Computed values

formula	symmetry	case	functional	remark	electron affinity [eV]	lab value
CdHg2STe2(100) slab	Imm2, no. 44	8.9 Å thick layer	r²SCAN	-	4.59	-
RhNbO4	P2/c	(010) surface, 5.7 Å film	BEEF-vdW	-	6.07	-
Al4P3As	P3m1	(11-20) surface, 7.8 Å film	GGA-PBEsol	-	4.04	-
Rb4KI5	I4/mmm	(110) surface, 14.5 Å film	HSEsol	-	1.57	-
Bi3SbSe6	P21/m	(010) surface, 8.2 Å film	N12	-	3.62	-
N2SI2	P21/c, no. 14	two-dimensional structure, 2 ML	MS1	-	3.78	-
Al3B2As5(100) slab	Imm2, no. 44	7.4 Å thick layer	HISS	-	4.50	-
CdSe(100) slab	Pmmn, no. 59	10.8 Å thick layer	LDA	-	4.82	CdSe (P63mc): electron affinity = 4.95 eV (approximate value)
LiRhSe2	P-3m1	(10-10) surface, 6.5 Å film	r²SCAN	-	5.33	-
SrHI	P4/nmm, no. 129	two-dimensional structure, 1L	rev-vdW-DF2	-	2.48	-
TaAsO5	-	film, in (100) orientation,, ~10 Å thick, indexed on the ordered crystal's axes, outermost O replaced by Se	MS0	-	4.71	-
BeHg3S4(100) slab	I-42m, no. 121	5.6 Å thick layer	N12	-	4.72	-
WReS4	P-1	sheet, 2 layers	r²SCAN	-	5.76	-
In2SeS	Pmn21	(110) surface, 7.6 Å film	r2SCAN+D4	-	4.59	-
Sc2S2Se(100) slab	Immm, no. 71	11.1 Å thick layer	HSE12s	-	3.57	-
NaPrTiO4(100) slab	P4/nmm, no. 129	3.7 Å thick layer	r2SCAN+SOC	-	2.23	-
Fr2NaInF6	Fm-3m	(110) surface, 6.4 Å film	GGA-PBEsol	-	2.49	-
Mg4VO5(001) slab	I4/m, no. 87	8.5 Å thick layer	rMS-RPBEl	not the ground state	1.31	-
AgBS2	-	film, in (100) orientation,, ~13 Å thick, indexed on the ordered crystal's axes, outermost S replaced by Te	GGA-PBEsol	-	4.08	-
Cu2ZnSiO4(010) slab	C2/m, no. 12	4.2 Å thick layer	HSE	-	3.93	-
LaBiO3	Pnma	(100) surface, 12.9 Å film	BEEF-vdW	-	3.19	-
CaAs2	Pnma	(010) surface, 9.4 Å film	LDA	-	3.42	-
Cd2SnGeP4(100) slab	I-4, no. 82	5.8 Å thick layer	HSE	-	3.64	-
LaBiO2Se(010) slab	P21/m, no. 11	4.1 Å thick layer	PBEsol+D3	-	2.09	-
half-Heusler TiIrAs(110) slab	F-43m, no. 216	10.4 Å thick layer	r2SCAN+SOC	-	4.21	-
HPbOI	C2/m, no. 12	two-dimensional structure, 1L	BEEF-vdW	-	3.19	-
GeO2	-	film, in (001) orientation,, slab thickness of about 10 Å	SOGGA	-	5.70	-
Rb2MgCl2Br2(001) slab	I4/mmm, no. 139	8.4 Å thick layer	HSEsol	-	1.28	-
WO2Cl2	Cc, no. 9	two-dimensional structure, 2 ML	rVV10	-	6.00	-
Li2RaSiS4(100) slab	I-42m, no. 121	9.9 Å thick layer	HSE	-	2.91	-
InAl2P2As	Cm	(010) surface, 8.0 Å film	GGA-PBEsol	-	4.22	-
Sn5S2Se8	C2/m, no. 12	two-dimensional structure, 2 ML	rev-vdW-DF2	-	5.55	-